First-principles data

crystal; space group; functional; result
trigonal V3CrGa2N2; P3m1; DFT (r2SCAN); "Ga 4p PDOS per atom integrated over occupied states 2.3; occupied Ga 4p band center relative to the Fermi level -3.78 eV; N 2p PDOS per atom integrated over occupied states 4.1; occupied N 2p band center relative to the Fermi level -6.17 eV"
triclinic C2H8ClN5O; P-1; r2SCAN+rVV10; "N 2p PDOS per atom integrated over occupied states 3.7; occupied N 2p band center relative to the valence band maximum -5.48 eV; Cl 3p PDOS per atom integrated over occupied states 5.7; occupied Cl 3p band center relative to the valence band maximum -1.12 eV"
monoclinic Ba6As2PCl3; C2/m; r2SCAN+rVV10; "Ba 5p PDOS per atom integrated over occupied states 6.0; occupied Ba 5p band center relative to the valence band maximum -12.87 eV; As 4s PDOS per atom integrated over occupied states 1.8; occupied As 4s band center relative to the valence band maximum -8.28 eV; As 4p PDOS per atom integrated over occupied states 5.0; occupied As 4p band center relative to the valence band maximum -0.35 eV"
tetragonal RuRh4; I4/m; DFT (r2SCAN); "Ru 4d PDOS per atom integrated over occupied states 7.1; occupied Ru 4d band center relative to the Fermi level -3.04 eV; Rh 4d PDOS per atom integrated over occupied states 8.1; occupied Rh 4d band center relative to the Fermi level -3.21 eV"
LiTmSiO4; Pnma; DFT (r2SCAN); "Tm 5d PDOS per atom integrated over occupied states 1.2; occupied Tm 5d band center relative to the valence band maximum -2.81 eV; Si 3p PDOS per atom integrated over occupied states 0.9; occupied Si 3p band center relative to the valence band maximum -3.68 eV; O 2p PDOS per atom integrated over occupied states 5.1; occupied O 2p band center relative to the valence band maximum -2.08 eV"
orthorhombic HfTiSb; Pnma; DFT (r2SCAN); "Sb 5p PDOS per atom integrated over occupied states 3.7; occupied Sb 5p band center relative to the Fermi level -4.08 eV"
orthorhombic Na2Y(CO3)F3; Pbca; DFT (r2SCAN); "Y 4d PDOS per atom integrated over occupied states 1.0; occupied Y 4d band center relative to the valence band maximum -3.71 eV; C 2p PDOS per atom integrated over occupied states 1.4; occupied C 2p band center relative to the valence band maximum -5.62 eV; O 2p PDOS per atom integrated over occupied states 4.8; occupied O 2p band center relative to the valence band maximum -2.72 eV"
Fe2Ni5Pt5; C2/m; DFT (r2SCAN); "Fe 3d PDOS per atom integrated over occupied states 6.5; occupied Fe 3d band center relative to the Fermi level -3.79 eV; Ni 3d PDOS per atom integrated over occupied states 8.8; occupied Ni 3d band center relative to the Fermi level -2.05 eV; Pt 5d PDOS per atom integrated over occupied states 9.0; occupied Pt 5d band center relative to the Fermi level -3.81 eV"
tetragonal Ti3NiZn2; P4mm; DFT (r2SCAN); "Ti 3d PDOS per atom integrated over occupied states 3.1; occupied Ti 3d band center relative to the Fermi level -1.59 eV; Ni 3d PDOS per atom integrated over occupied states 8.9; occupied Ni 3d band center relative to the Fermi level -2.33 eV; Zn 3d PDOS per atom integrated over occupied states 9.9; occupied Zn 3d band center relative to the Fermi level -7.44 eV"
Y2Pt3AuAl4; P-4m2; DFT (r2SCAN); "Al 3p PDOS per atom integrated over occupied states 2.3; occupied Al 3p band center relative to the Fermi level -3.42 eV"
tetragonal Sc3Ru2In; P4/mmm; DFT (r2SCAN); "In 5p PDOS per atom integrated over occupied states 2.4; occupied In 5p band center relative to the Fermi level -2.45 eV"
YCl3·6H2O; P2/c; r2SCAN+rVV10; "Cl 3p PDOS per atom integrated over occupied states 5.6; occupied Cl 3p band center relative to the valence band maximum -0.55 eV"
SrY4Se5; C2/m; r2SCAN+rVV10; "Y 4d PDOS per atom integrated over occupied states 2.2; Se 4p PDOS per atom integrated over occupied states 4.7; occupied Se 4p band center relative to the Fermi level -5.04 eV"
Sr2InIO6; C2/m; DFT (r2SCAN); "O 2p PDOS per atom integrated over occupied states 5.0; occupied O 2p band center relative to the valence band maximum -3.49 eV"
CaZnGe2N4; I-4; DFT (r2SCAN); "N 2p PDOS per atom integrated over occupied states 4.5; occupied N 2p band center relative to the valence band maximum -2.38 eV"
hexagonal CaRu6P4; P-6m2; DFT (r2SCAN); "Ru 4d PDOS per atom integrated over occupied states 7.4; occupied Ru 4d band center relative to the Fermi level -2.68 eV; P 3p PDOS per atom integrated over occupied states 3.4; occupied P 3p band center relative to the Fermi level -4.95 eV"
Pd12AgBi3; P4/mmm; DFT (r2SCAN); "Pd 4d PDOS per atom integrated over occupied states 9.4; occupied Pd 4d band center relative to the Fermi level -2.59 eV; Ag 4d PDOS per atom integrated over occupied states 9.8; occupied Ag 4d band center relative to the Fermi level -4.15 eV; Bi 6s PDOS per atom integrated over occupied states 1.7; occupied Bi 6s band center relative to the Fermi level -11.33 eV"
hexagonal MoS2; P-6m2; r2SCAN+rVV10; "Mo 4d PDOS per atom integrated over occupied states 5.1; occupied Mo 4d band center relative to the valence band maximum -3.63 eV; S 3p PDOS per atom integrated over occupied states 4.3; occupied S 3p band center relative to the valence band maximum -3.86 eV"
monoclinic Y4SbAs2Se; P2/m; r2SCAN+rVV10; "Y 4d PDOS per atom integrated over occupied states 2.0; Sb 5s PDOS per atom integrated over occupied states 1.5; occupied Sb 5s band center relative to the Fermi level -9.74 eV; Sb 5p PDOS per atom integrated over occupied states 3.9; occupied Sb 5p band center relative to the Fermi level -2.75 eV; As 4s PDOS per atom integrated over occupied states 1.5"
orthorhombic In(SeO3)Cl; Pbca; r2SCAN+rVV10; "Cl 3p PDOS per atom integrated over occupied states 5.4; occupied Cl 3p band center relative to the valence band maximum -1.64 eV; O 2p PDOS per atom integrated over occupied states 4.8; occupied O 2p band center relative to the valence band maximum -2.59 eV"
monoclinic Sc2NiPtBi2; Pm; DFT (r2SCAN); "Bi 6s PDOS per atom integrated over occupied states 1.7; occupied Bi 6s band center relative to the valence band maximum -11.94 eV; Bi 6p PDOS per atom integrated over occupied states 3.8; occupied Bi 6p band center relative to the valence band maximum -3.66 eV"
Tl2NpTa3O12; R-3m; DFT (r2SCAN); "Tl 6s PDOS per atom integrated over occupied states 1.9; occupied Tl 6s band center relative to the valence band maximum -3.27 eV; Tl 6p PDOS per atom integrated over occupied states 0.4; occupied Tl 6p band center relative to the valence band maximum -2.72 eV; Np 6d PDOS per atom integrated over occupied states 1.7; occupied Np 6d band center relative to the valence band maximum -3.83 eV"
SnGeAsP; P3m1; r2SCAN+rVV10; "Sn 5s PDOS per atom integrated over occupied states 1.3; occupied Sn 5s band center relative to the Fermi level -8.41 eV; Sn 5p PDOS per atom integrated over occupied states 2.3; Ge 4s PDOS per atom integrated over occupied states 1.7; occupied Ge 4s band center relative to the Fermi level -7.72 eV; Ge 4p PDOS per atom integrated over occupied states 2.3"
KCdSb; P4/nmm; r2SCAN+rVV10; "Sb 5p PDOS per atom integrated over occupied states 4.6; occupied Sb 5p band center relative to the valence band maximum -1.98 eV"